We ran PBEsol on HSE06 geometries on V(O)-V(Zr) in monoclinic O₂Zr (space group P2₁/c) (charge -3, spin 1/2, on the O site with 3 Zr at a mean 2.09 Å, about C1 symmetry, nucleus: Zr with 7 O at 2.06 to 2.28 Å, 3.39 Å from the atom with the most spin) (remark: not checked against measurements) and found that its quadrupole coupling eQVzz/h of ⁹¹Zr is -25.5 MHz.